Computed values

* TaAuZn$_{4}$ (No. 191): SevenNet-0 (machine-learned potential) lowest optical phonon at the zone centre (negative if imaginary) 41.11 cm⁻¹
* LaNiO$_{3}$ (No. 74), +2.25% shear strain between [010] and [001]: PET-MAD-S 1.6 (machine-learned potential) lowest optical phonon at the zone centre (negative if imaginary) 61.53 cm⁻¹
* CuAlSe2 (P42/m), +2.25% biaxial strain in the (001) plane: DFT-HSE06 (remark: doubtful: two programs disagree under PBEsol) lowest optical phonon at the zone centre (negative if imaginary) 58.54 cm⁻¹
* anti-ThCr2Si2-type Gd$_{2}$BiO$_{2}$, -1% biaxial strain in the (001) plane: DFT-r2SCAN lowest optical phonon at the zone centre (negative if imaginary) 57.41 cm⁻¹
* Ca$_{4}$Pd$_{4}$ZnHg (No. 12): DFT-r2SCAN lowest optical phonon at the zone centre (negative if imaginary) 44.33 cm⁻¹
* SrNbNO$_{2}$ (No. 99), +4.5% shear strain between [100] and [001]: r2SCAN+D3(BJ)-ATM lowest optical phonon at the zone centre (negative if imaginary) 137.1 cm⁻¹, mean electronic relative permittivity 5.063, long-wavelength refractive index (mean over directions) 2.250
* GeSn4C (Cm), at 1.5 GPa: DFT-HSE06 lowest optical phonon at the zone centre (negative if imaginary) 34.76 cm⁻¹
* LiMn$_{3}$S$_{4}$F$_{2}$ (No. 164), +2% uniaxial strain along [11-20]: r2SCAN+rVV10 lowest optical phonon at the zone centre (negative if imaginary) 30.16 cm⁻¹
* Nb2WO8 (Cm): DFT-PBEsol lowest optical phonon at the zone centre (negative if imaginary) -131.3 cm⁻¹, mean electronic relative permittivity 5.676, long-wavelength refractive index (mean over directions) 2.382
* Se (No. 12), at 1 GPa: r2SCAN+D3(BJ) lowest optical phonon at the zone centre (negative if imaginary) -34.71 cm⁻¹
* ScPdCuGe$_{2}$ (No. 119): DFT-PBEsol lowest optical phonon at the zone centre (negative if imaginary) 92.41 cm⁻¹
* CdYSn$_{2}$ (No. 123): DFT-r2SCAN lowest optical phonon at the zone centre (negative if imaginary) 76.17 cm⁻¹
* VRuO$_{4}$ (No. 65): CHGNet 0.3.0 (machine-learned potential) (remark: doubtful: it relaxed to a cell whose proportions differ from the given one's by over 8%) lowest optical phonon at the zone centre (negative if imaginary) 80.29 cm⁻¹
* S (No. 63), at 2 GPa: DFT (LDA) lowest optical phonon at the zone centre (negative if imaginary) 85.12 cm⁻¹
* BaB$_{2}$C$_{2}$ (No. 140): PET-OMAD-S (machine-learned potential) lowest optical phonon at the zone centre (negative if imaginary) 102.7 cm⁻¹, mean lattice thermal conductivity at 300 K 34.41 W/(m K), lattice thermal conductivity across the c axis at 300 K 45.41 W/(m K), lattice thermal conductivity along the c axis at 300 K 12.42 W/(m K), mean lattice thermal conductivity at 300 K with a single isotope of each element 37.74 W/(m K)
* PbSnSSe (R3m): DFT-PBEsol lowest optical phonon at the zone centre (negative if imaginary) 45.19 cm⁻¹
* Zn4Sb2IBr (I-4), on the lattice of Zn4As2IBr: DFT-r2SCAN lowest optical phonon at the zone centre (negative if imaginary) 26.74 cm⁻¹, mean electronic relative permittivity 7.870, long-wavelength refractive index (mean over directions) 2.805
* β-MgAgSb (No. 129), +0.75% biaxial strain in the (100) plane: DFT-r2SCAN lowest optical phonon at the zone centre (negative if imaginary) 36.65 cm⁻¹
* delafossite PdCoO2 (R-3m), +2.4% biaxial strain in the (0001) plane, other dimensions held: DFT-PBEsol lowest optical phonon at the zone centre (negative if imaginary) 159.4 cm⁻¹
* PtS$_{2}$Cl$_{6}$ (No. 2), at 8 GPa: r2SCAN+D3(BJ) lowest optical phonon at the zone centre (negative if imaginary) 78.97 cm⁻¹
* Ca$_{3}$CoC$_{4}$ (No. 12), -1% biaxial strain in the (100) plane: DFT-PBEsol lowest optical phonon at the zone centre (negative if imaginary) 84.35 cm⁻¹
* Pb$_{3}$Ga$_{3}$Ge$_{2}$SbO$_{14}$ (No. 150): DFT-PBEsol lowest optical phonon at the zone centre (negative if imaginary) 29.65 cm⁻¹, mean electronic relative permittivity 4.536, long-wavelength refractive index (mean over directions) 2.130, birefringence (extraordinary less ordinary index) -0.013
* InAl$_{4}$N$_{2}$As$_{3}$ (No. 119), on the lattice of GaAl4N2As3: PET-OMAD-S (machine-learned potential) lowest optical phonon at the zone centre (negative if imaginary) 35.60 cm⁻¹
* PbSi$_{5}$ (No. 12): DFT-HSE06 lowest optical phonon at the zone centre (negative if imaginary) 43.79 cm⁻¹